Computed values

| Crystal | Symmetry | Case | Theory | Result |
|---|---|---|---|---|
| ordered Hg0.4Zn0.6S0.4Te0.6 | Imm2 | under uniaxial strain of +1% in the [100] direction | HSE12+SOC | calculated direct band gap 0.853 eV; total energy per atom referenced to zero strain 0.527 meV atom⁻¹; uniaxial stress σ (positive in tension) 0.616 GPa |
| intermetallic BaLa2Ga3 | P4/mmm | - | DFT-r2SCAN | wavenumber of the lowest-lying optical phonon at the Brillouin zone centre (negative if imaginary) 52.61 cm⁻¹ |